Computed values

Compound & Space group & Case & Theory & Result \\
\hline
Ti6Nb3NiPd2 intermetallic & Cmmm & +1.12% [100]/[001] shear strain & r²SCAN+rVV10 & density of states within about 0.4 eV of the Fermi level 0.978 states/eV per atom; energy relative to the unstrained cell 0.401 meV/atom; shear stress 0.720 GPa \\
Sc2ZnAl3 & R-3m & - & SCAN+rVV10 & formation energy -0.53 eV per atom \\